Calculated properties

Calculations on Al2Ga6SrBa (space group P4mm, no. 99) ((1+1) SL) with MACE-MPA-0 (machine-learned potential) yield an energy of formation of -0.4 eV/atom.

Calculations on Ga4P2SbAs (space group Pm) (2 + 2 superlattice) with AM05 yield an energy of formation of -0.3 eV/atom.